{"formula": "ordered Hf0.25Ti0.75Si", "sg": "P21/m, monoclinic", "xc": "r2SCAN+rVV10", "remark": "doubtful: it includes the strain energy of another functional's geometry", "energy relative to the Pm ordering with 30% unlike pairs [meV/atom]": 3.230}